r2SCAN gives tetragonal Al1 Hf1 Nb2 (No. 123) an E_f of -0.20 eV/atom.

r2SCAN predicts that tetragonal Ni2 Rh1 Ta2 (No. 127) has a spectral reflectance R(λ) at 450 nm of 53 %, a spectral reflectance R(λ) at 550 nm of 48 %, a spectral reflectance R(λ) at 633 nm of 47 % and a spectral reflectance R(λ) at 650 nm of 48 %.

r2SCAN gives orthorhombic Bi1 N1 Ti4 (No. 63) a Drude plasma frequency of 1.54 eV, a root-mean-square Fermi velocity of 2.06 ×10⁵ m/s, a ρ_0λ product of 46.4 ×10⁻¹⁶ Ω m², a min. plasma freq. of 1.48 eV, a largest principal value of ω_p of 1.61 eV and a product of resistivity and electron mean free path along the most favourable axis of 43.1 ×10⁻¹⁶ Ω m².

r2SCAN gives tetragonal P3 Ru4 Sr1 (No. 123) an interband ε_2 at 3 eV of 10 and an interband ε_2 at 5 eV of 9.4.

r2SCAN predicts that tetragonal B4 Np1 (No. 127) has an unsigned on-site spin magnetic moment (Np, w/ SOC) of 3.09 μB.

HSE06 predicts that trigonal Br3 Cl4 Nb3 S1 (No. 156) has a calculated direct band gap of 1.62 eV and a calculated band gap in the presence of spin-orbit coupling of 1.62 eV.

r2SCAN+rVV10 gives orthorhombic Cl1 I1 Sn1 (No. 62) a bulk modulus of 16 GPa.

r2SCAN predicts that orthorhombic Ca1 Ga4 Ni1 (No. 63) has a 400–700 nm absorption cross section per volume of a sphere in water in the small-particle limit of 14 μm²/μm³ and a 700–1350 nm absorption cross section per volume of a sphere in water in the small-particle limit of 3.7 μm²/μm³.

r2SCAN predicts that hexagonal Ge2 Ir1 Mg4 Ru1 (No. 187) has an E_f of -0.39 eV/atom.

r2SCAN+rVV10 gives monoclinic As4 K4 Sr2 Ti1 (No. 9) an atomic volume of 31.6 A^3/atom.

r2SCAN predicts that orthorhombic Er2 O4 S1 Si1 (No. 64) has an a-axis electron effective mass of 2.1 m₀, an electron effective mass along [010] of 2.1 m₀ and an electron effective mass along the c axis of 2.6 m₀.

r2SCAN predicts that orthorhombic Nb1 Pt1 Ta6 (No. 38) has a 5d orbital population per Ta atom (occupied states) of 4.0, a barycentre of the filled part of the Ta 5d band referenced to the Fermi energy of -1.96 eV, a 4d orbital population per Nb atom (occupied states) of 4.3, a barycentre of the filled part of the Nb 4d band referenced to the Fermi energy of -2.05 eV, a 5d orbital population per Pt atom (occupied states) of 8.7 and a barycentre of the filled part of the Pt 5d band referenced to the Fermi energy of -4.48 eV.

r2SCAN gives NiAs-type FeN a Drude plasma frequency of 2.53 eV, a root-mean-square Fermi velocity of 2.83 ×10⁵ m/s, a ρ_0λ product of 23.8 ×10⁻¹⁶ Ω m², a min. plasma freq. of 2.42 eV, a largest principal value of ω_p of 2.75 eV and a product of resistivity and electron mean free path along the most favourable axis of 21.9 ×10⁻¹⁶ Ω m².

r2SCAN+rVV10 gives Rb3ZnBr5 (Pnma) a distance between the nearest zinc and bromine atoms of 2.39 Å and a distance between the nearest rubidium and bromine atoms of 3.32 Å.

r2SCAN gives orthorhombic La2 Mg1 Rh2 (No. 71) a 400–700 nm absorption cross section per volume of a sphere in water in the small-particle limit of 13 μm²/μm³ and a 700–1350 nm absorption cross section per volume of a sphere in water in the small-particle limit of 6.5 μm²/μm³.

r2SCAN predicts that monoclinic Ca1 Co1 N2 Sr1 (No. 12) has a bulk modulus of 52 GPa.

r2SCAN+rVV10 predicts that orthorhombic Bi1 In2 Sn1 (No. 59) has a Fermi-level DOS projected onto In 5s orbitals (per eV per In atom) of 0.094, a Fermi-level DOS projected onto In 5p orbitals (per eV per In atom) of 0.26, a Fermi-level DOS projected onto Sn 5s orbitals (per eV per Sn atom) of 0.062, a Fermi-level DOS projected onto Sn 5p orbitals (per eV per Sn atom) of 0.40, a Fermi-level DOS projected onto Bi 6s orbitals (per eV per Bi atom) of 0.040 and a Fermi-level DOS projected onto Bi 6p orbitals (per eV per Bi atom) of 0.41.

r2SCAN gives PdIrO4 (I41md) a density of 9.34 g/cm3.

r2SCAN shifted to the HSE06 gap predicts that Ag2TcF6 (P42/mnm) has a n(0) of 1.67, a high-frequency dielectric constant of 2.78, an index of refraction n for 589 nm light of 1.70, a birefringence Δn at long wavelengths of 0.012, an optical birefringence at 589 nm of 0.011 and a reciprocal dispersive power of 28.

r2SCAN gives trigonal C1 Ga1 Nb1 V1 (No. 164) an average interband ε₂ between 800 and 2500 nm of 27.

r2SCAN predicts that La2AgO2 (I4/mmm) has a resistivity × MFP, worst axis of 935 ×10⁻¹⁶ Ω m².

r2SCAN+rVV10 predicts that C8H4ClNO2 (Pna21) has a DOS effective mass m_d* of the conduction band of 5.2 m₀, a CB effective density of states at 300 K of 2.9e+20 cm⁻³, an energy difference between the first and second conduction bands of 0.00 eV, a hole effective mass of 16 m₀, a valence-band density-of-states effective mass of 18 m₀ and a valence band effective density of states N_v at 300 K of 1.9e+21 cm⁻³.

r2SCAN gives Ta2V3Ru (R-3m) (remark: metallic, and in good metals electrons carry most of the heat) a Pugh ratio (K/G) of 2.49, a longitudinal speed of sound of 5.65 km s⁻¹, a shear wave velocity of 2.89 km s⁻¹, a mean sound velocity v_m of 3.23 km s⁻¹, a characteristic Debye temperature Θ of 390 K and a minimum lattice contribution to the thermal conductivity of 1.0 W/m-K.

r2SCAN+rVV10 gives hexagonal Bi2Ge2Te5 a magnitude of C_Q(Ge) of 8.79 MHz and a highest-frequency Ge NQR line of 1.47 MHz.

r2SCAN predicts that rhombohedral Al3 Pt1 Ta2 (No. 166) has an average atomic basin volume of tantalum from Bader analysis of 17.8 Å3, an average atomic basin volume of platinum from Bader analysis of 31.5 Å3 and an average atomic basin volume of aluminum from Bader analysis of 8.5 Å3.

r2SCAN+rVV10 gives cubic Bi12 In1 Rh4 (No. 204) an unscreened free-carrier plasma energy ħω_p of 2.59 eV, a first (lowest) plasmon energy of 13.95 eV, a plasmonic figure of merit −ε′/ε″ at 633 nm of 0.03, a percentage of solar radiation absorbed by an opaque slab of 38 %, a daylight transmittance of a 10 nm film of 13 % and an average interband ε₂ between 800 and 2500 nm of 41.

r2SCAN+rVV10 shifted to the HSE06 gap gives orthorhombic As1 Li2 Rb1 (No. 59) a refractive index at 589 nm for light polarized along a of 2.55, an index of refraction along b at a wavelength of 589 nm of 2.77 and a c-axis refractive index at 589 nm of 2.89.

r2SCAN predicts that La4NiZn3 (P4/mmm) has a distance between the nearest lanthanum and nickel atoms of 3.10 Å and a distance between the nearest lanthanum and zinc atoms of 3.22 Å.

r2SCAN gives monoclinic Cu3 P11 (No. 8) a mean atoms-in-molecules (AIM) charge on Cu of 0.33 e and a mean atoms-in-molecules (AIM) charge on P of -0.09 e.

r2SCAN predicts that orthorhombic Bi2 Mo1 O6 (No. 61) has a bulk modulus of 51.9 GPa.

r2SCAN+rVV10 gives monoclinic B1 Se3 Sr1 (No. 14) a mean atoms-in-molecules (AIM) charge on Sr of 1.54 e, a mean atoms-in-molecules (AIM) charge on B of 0.87 e and a mean atoms-in-molecules (AIM) charge on Se of -0.80 e.

r2SCAN predicts that orthorhombic Ir3 Mo3 Rh2 (No. 71) has a 4d orbital population per Mo atom (occupied states) of 5.1, a barycentre of the filled part of the Mo 4d band referenced to the Fermi energy of -3.16 eV, a 4d orbital population per Rh atom (occupied states) of 8.2, a barycentre of the filled part of the Rh 4d band referenced to the Fermi energy of -3.19 eV, a 5d orbital population per Ir atom (occupied states) of 7.8 and a barycentre of the filled part of the Ir 5d band referenced to the Fermi energy of -3.62 eV.